Simulation summary

Bi_6 cluster on the clean InP(110) surface, most favorable lying-down configuration / r2SCAN+rVV10 (remark: the flat form isn't level) / shortest Bi-Bi distance within the cluster: 2.99 Å / shortest distance to a surface P atom: 2.63 Å / net Bader charge on the cluster: 0.47 e / net Hirshfeld spin moment on the cluster: 0.0 μB / adhesion energy against the free cluster frozen in this shape (positive if bound): 7.34 eV